Calculated properties

Within r²SCAN, rutile-type IrO2 is found to have a modulus of rigidity of 109 GPa and a Young's modulus of 291 GPa.

RhInF6 (R-3) was studied in r²SCAN+U, where its modulus of rigidity equals 28 GPa and its Young's modulus equals 68 GPa.

Cu4Y8SrBa3O20 (Pm) was studied in r²SCAN+U, where its modulus of rigidity equals 69 GPa and its Young's modulus equals 176 GPa.

Within r²SCAN, AlZn2AgTe4 (I-42m) is found to have a modulus of rigidity of 21 GPa and a Young's modulus of 56 GPa.

Within r²SCAN, Fe3MgHo2 (R-3m) is found to have a modulus of rigidity of 36 GPa and a Young's modulus of 92 GPa.

AlSc3C4 (Immm) was studied in r²SCAN, where its modulus of rigidity equals 136 GPa and its Young's modulus equals 323 GPa.

La3ZnSi2 (Pnma) was studied in r²SCAN+rVV10, where its modulus of rigidity equals 32 GPa and its Young's modulus equals 80 GPa.

Within r²SCAN, ZnV7 (R-3m) is found to have a modulus of rigidity of 54 GPa and a Young's modulus of 144 GPa.